We ran rev-vdW-DF2 on Al(N(CH3)2)2 adsorbed on Al-terminated γ-TiAl(110) and found that its shortest bond from adsorbate Al to surface Ti is 2.57 Å, its shortest bond from adsorbate Al to surface Al is 2.73 Å, its shortest bond from adsorbate N to surface Al is 2.12 Å, its Al-N bond length within the adsorbate is 1.95 Å and its C-N bond length within the adsorbate is 1.48 Å.
We ran rev-vdW-DF2 on inward diffusion of N at the Si-terminated TaSi2(10-12) surface (1.0 N atoms/nm², from its most stable site on the surface to that up to 2.15 Å deep) (remark: not checked against measurements) and found that its overall barrier (without zero-point energy) is 2.20 eV, its zero-point correction to the barrier is -0.03 eV and its rate prefactor (300 °C) is 8.4e+12 s⁻¹.
When wz-AlN:Mg,Sn with 4.17% Mg and 4.17% Sn as percentages of all cation sites (stress-free, one quasi-random Al44Mg2Sn2N48 cell, single domain) is calculated with DFT-r2SCAN (remark: the same calculation in r2SCAN+rVV10 missed its lab check), the piezoelectric constant d33 is 5.4 pm/V, the piezoelectric constant d31 is -2.2 pm/V, the piezoelectric constant d15 is -2.8 pm/V and the piezoelectric constant d33,f of a clamped film (along c) is 4.10 pm/V.
When tetragonal LaRu₂Ge₂ [I4/mmm, No. 139] (r2SCAN structure) is calculated with r²SCAN + spin-orbit coupling, the product ρλ of resistivity and mean free path (constant mean free path, along a) is 26.8 ×10⁻¹⁶ Ω m², the product ρλ of resistivity and mean free path (constant mean free path, along c) is 10.7 ×10⁻¹⁶ Ω m² and the product ρλ of resistivity and mean free path (constant mean free path, from the conductivity's mean over directions) is 17.8 ×10⁻¹⁶ Ω m².
When the aqueous reaction H2O + Sc(OH)2(OSc(OH)2(H2O))(H2O) → Sc(OH)3(H2O) + Sc(OH)3(H2O) (undissociated molecules at 1 mol/L in pure water, no explicit solvent) is calculated with ωB97M-V/SMD//B3LYP-D4 (remark: checked against only a few measurements), the Gibbs energy of reaction at 25 °C is 34.9 kJ/mol and the electronic energy of reaction is 63.3 kJ/mol.
We ran transition-state theory on optB88-vdW//r²SCAN+rVV10 on the reaction HfCp(NMe2)3 → Hf(C5H5)(NMe2)2* + NMe2* (HfCp(NMe2)3 = (cyclopentadienyl)tris(dimethylamido)hafnium) at a full inhibitor layer of acetylacetone (enol) (bound by Hacac → C5H7O2* + ½ H2; 2.7 per nm²) on bare W(110) (1.48 nm² cell, gas at 10 Pa) (remark: not checked against measurements; from a constrained structure, not a true saddle; with estimated vibrations) and found that its log10 of the rate constant of the reaction from the adsorbed state in s⁻¹ (250 °C) is -49.5.
We ran DFT-r2SCAN on wz-GaN:Zn,Si with 4.17% Zn and 4.17% Si as percentages of all cation sites (stress-free, one quasi-random Ga44Zn2Si2N48 cell) (remark: not checked against measurements) and found that its lattice constant a is 3.176 Å and its lattice constant c is 5.175 Å.
We ran LAK + Boltzmann transport with a constant mean free path on orthorhombic CuSe [Cmcm, No. 63] (r2SCAN structure, axes a < b < c) (remark: the same calculation in r2SCAN missed its lab check; a component's sign depends on the scattering that is assumed; so anisotropic that a polycrystal's value can lie far from the mean) and found that its ordinary weak-field Hall coefficient at 295 K (negative if electron-like) (field along a) is 1.83 ×10⁻¹⁰ m³/C, its ordinary weak-field Hall coefficient at 295 K (negative if electron-like) (field along b) is 7.46 ×10⁻¹⁰ m³/C, its ordinary weak-field Hall coefficient at 295 K (negative if electron-like) (field along c) is 7.68 ×10⁻¹⁰ m³/C and its ordinary weak-field Hall coefficient at 295 K (negative if electron-like) (averaged over directions) is 5.66 ×10⁻¹⁰ m³/C.
We ran PBEsol + Boltzmann transport with a constant mean free path on 3R-Ta2CS2 [R-3m] (r2SCAN structure) (remark: the same calculation in r2SCAN missed its lab check; without dispersion, so weakly bound layers or chains may lie too far apart; so anisotropic that a polycrystal's value can lie far from the mean) and found that its ordinary weak-field Hall coefficient at 295 K (negative if electron-like) (field along a) is 3.36 ×10⁻¹⁰ m³/C, its ordinary weak-field Hall coefficient at 295 K (negative if electron-like) (field along c) is -6.96 ×10⁻¹⁰ m³/C and its ordinary weak-field Hall coefficient at 295 K (negative if electron-like) (averaged over directions) is -0.077 ×10⁻¹⁰ m³/C.
We ran DFT-r2SCAN on interstitial oxygen impurity at the Σ5 (310)[001] symmetric tilt grain boundary of CsCl-type NiAl (most stable site, one solute atom per 0.78 nm²) and found that its shortest O-Al distance from the solute is 1.78 Å and its Voronoi volume of the O solute is 10.7 Å³.
We ran rev-vdW-DF2 on Al/Co-terminated CoAl(110) with one Al atom 4.1 Å below the surface replaced by Cu and found that its height of Cu above the clean surface's top atoms is -4.13 Å, its displacement of Cu from the lattice site is 0.01 Å, its distance from Cu to the nearest Co is 2.46 Å, its distance from Cu to the nearest Al is 2.81 Å, its Bader charge of Cu is -0.15 e and its largest displacement of a host atom is 0.03 Å.
We ran ωB97M-V/SMD//B3LYP-D4 on Si–N bond rupture upon H₃PO₄ attack on the silicon nitride model compound Si(NH₂)₂F-NHSiH₃ in aqueous media (6 further explicit waters, etchant at 1 mol/L, associative path) (remark: this method missed its lab check; probably overstates the barrier, as another protonated group would leave first; ωB97M-V's Si-N barriers are far below those from measured etch rates) and found that its Gibbs energy barrier at 25 °C (largest rise from the reactants or any minimum reached first) is 31.7 kJ/mol and its log10 of the Eyring rate per bond in s⁻¹ (25 °C, 1 mol/L of etchant) is 7.2.
When the O(N)–C(N) center in β-Si₃N₄ [P6₃/m, No. 176] (in its lowest form at each charge) is calculated with DFT-r2SCAN (remark: the pair may not be bound; the supercell may bias an open shell's anisotropy; not checked against measurements), the lowest principal value of the elastic dipole (positive if it expands the crystal) (charge +1, Fermi level at the valence band top) is 1.9 eV, the middle principal value of the elastic dipole (positive if it expands the crystal) (charge +1, Fermi level at the valence band top) is 4.9 eV and the highest principal value of the elastic dipole (positive if it expands the crystal) (charge +1, Fermi level at the valence band top) is 5.6 eV.
We ran transition-state theory on rev-vdW-DF2//r²SCAN+rVV10 (no better than guessing on published processes) on the initial uptake of tetrakis(dimethylamido)hafnium after the inhibitor 3-hexyne (100 Pa; a layer with a one-molecule gap in each cell wherever it stays) on clean molybdenum (110) versus OH-terminated amorphous HfO₂ (6.7 OH/nm²) (precursor at 10 Pa) (remark: this method missed its lab check on sticking probabilities; first steps on ideal surfaces, not a film's selectivity; one patch of a glass that a learned potential made; this approach missed its lab check on selectivity; uptake on Mo(110) is rough) and found that its log10 of the uptake rate on Mo(110) over that on HfO2 (150 °C) is -8.7, its log10 of the uptake rate on Mo(110) over that on HfO2 (250 °C) is -9.0 and its log10 of the uptake rate on Mo(110) over that on HfO2 (350 °C) is -8.9.
When Ni on Y's site in YAl3N4 [Cm] (an ordered alloy) is calculated with r²SCAN with HSE06 band edges (remark: this method missed its lab check on levels), the zero phonon line (hole capture at charge -1) is 2.25 eV, the relaxation energy (hole capture at charge -1) is 0.51 eV, the mean phonon energy (hole capture at charge -1) is 73 meV, the lower bound on the Huang Rhys factor (hole capture at charge -1) is 7.0, the classical barrier to nonradiative capture (hole capture at charge -1) is 1.48 eV and the emission width at 300 K (hole capture at charge -1) is 0.48 eV.
When the etch step F2(g) → F (on a further H) + F (on a further Si), with the surface's Si-H parted, which frees HF (the first reaction of F2 near the Si-H end group's bond of (*Si)3SiH) on (111) surface of silicon with one H atop every top-layer Si atom (1.15 nm² cell) is calculated with rev-vdW-DF2//r²SCAN+rVV10 (remark: not checked against measurements), the reaction energy (from the separated reactants to the product) is -6.53 eV.
When a C atom (bonded to 3 H and N; one of 8 alike) of gaseous tetrakis(dimethylamido)zirconium (Zr(NMe2)4) (isolated molecule) is calculated with RPBE ΔSCF on r²SCAN+rVV10 geometries (remark: its lab check passed, but lacked some of these elements), the core-level C 1s binding energy (from the vacuum level, calibrated to one measured line) is 290.74 eV and the core-level C 1s binding-energy shift (relative to C bonded to 4 H in gaseous CH4) is -0.10 eV.
When α-MoSi₂ (r2SCAN structure) is calculated with LAK + Boltzmann transport with a constant mean free path (remark: not checked against measurements), the transverse orbital magnetoresistance Δρ/ρ (averaged over three axes, with field times mean free path at 100 T nm) is 0.51 %, the transverse orbital magnetoresistance Δρ/ρ (averaged over three axes, with field times mean free path at 1000 T nm) is 32 %, the longitudinal orbital magnetoresistance Δρ/ρ (averaged over three axes, with field times mean free path at 100 T nm) is 0.011 % and the longitudinal orbital magnetoresistance Δρ/ρ (averaged over three axes, with field times mean free path at 1000 T nm) is 0.41 %.
We ran a collision-limit estimate on PBE0-D3(BJ) on the gas-phase reaction Co(CF3)(CO)4 → Co(CF3)(CO)3 + CO (remark: not checked against measurements; a ground state's spin is unsure) and found that its log10 of an upper bound on the high-pressure rate constant in s⁻¹ (200 °C) is 4.4, its log10 of an upper bound on the high-pressure rate constant in s⁻¹ (300 °C) is 6.9 and its log10 of an upper bound on the high-pressure rate constant in s⁻¹ (400 °C) is 8.7.
We ran scalar-relativistic MP2 on the isolated neutral Y–Pt diatomic system (lowest electronic state found, head-on collision, by centre-of-mass energy) (remark: not checked against measurements) and found that its distance of closest approach (at 300 eV) is 0.953 Å.
We ran r²SCAN+rVV10//rev-vdW-DF2 on adsorbed Ru(C₂H₅)Cl(CO)₃ on Al-terminated RuAl(100) (remark: the same calculation in rev-vdW-DF2 missed its lab check; some starts fell apart, so it may be short-lived) and found that its formation energy (against Ru(s), CH4(g), H2O(g), HCl(g) and H2(g)) is 5.18 eV.
We ran PBE0-D3(BJ)//ωB97X-D3(BJ) on the gas-phase reaction WCl5 + SiH(OSiH3)3 → WHCl4 + SiCl(OSiH3)3 (second reactant: a molecular model of a hydride; surface modeled: silica) (remark: not checked against measurements; strong spin-orbit coupling is left out) and found that its activation enthalpy at 298 K (from separated reactants, doublet path) is 30.1 kJ/mol.
We ran r²SCAN on HSE06 geometries on the Fᵢ–Va(Ge) center in zinc-blende SiGe (an ordered alloy, charge -2, spin 1/2, about Cs symmetry, nucleus: Si with 4 Ge at 2.41 to 2.45 Å, 2.45 Å from the atom with the most spin, mean of 2 alike) (remark: the isotropic part lacks core polarization) and found that its isotropic ²⁹Si hyperfine coupling a is -45.5 MHz and its axial ²⁹Si hyperfine coupling b (A∥ = a + 2b) is -5.89 MHz.
We ran DFT-r2SCAN on a Si(Ga) center in GaN (charge +1, atom: Ga with 4 N at 1.94 to 2.01 Å, 3.2 Å from the defect) and found that its Bader charge of Ga (ground state) is 1.62 e and its change in the Bader charge of Ga (from the perfect crystal) is 0.01 e.